Formula	Space group	Method	Formation energy [eV per atom]
CsTaO<sub>3</sub>	C2/m	r²SCAN+rVV10	-2.89